Computed values

We ran r²SCAN on TiMnPt2 [P4/mmm] and found that its optical dielectric constant (real part, 633 nm) is 9.3 and its imaginary part of the relative permittivity at 633 nm is 40.
We ran r²SCAN on BaNi2Ge2 [Cmcm] and found that its optical dielectric constant (real part, 633 nm) is -2.2 and its imaginary part of the relative permittivity at 633 nm is 12.
When La3AgAl3Sn2 [P-62m] is calculated with r²SCAN, the optical dielectric constant (real part, 633 nm) is 0.02 and the imaginary part of the relative permittivity at 633 nm is 28.
When PdPt6Zn5 [Immm] is calculated with r²SCAN, the optical dielectric constant (real part, 633 nm) is -4.4 and the imaginary part of the relative permittivity at 633 nm is 21.
When Cu3Ag [P4/nmm] is calculated with r²SCAN, the optical dielectric constant (real part, 633 nm) is -11 and the imaginary part of the relative permittivity at 633 nm is 6.1.
When Y4AgAl12 [Im-3m] is calculated with r²SCAN, the optical dielectric constant (real part, 633 nm) is -2.1 and the imaginary part of the relative permittivity at 633 nm is 28.
When SrMg9Al3 [C2/m] is calculated with r²SCAN, the optical dielectric constant (real part, 633 nm) is -26 and the imaginary part of the relative permittivity at 633 nm is 21.
When Mg2IrGa6 [P-3m1] is calculated with r²SCAN, the optical dielectric constant (real part, 633 nm) is -6.6 and the imaginary part of the relative permittivity at 633 nm is 24.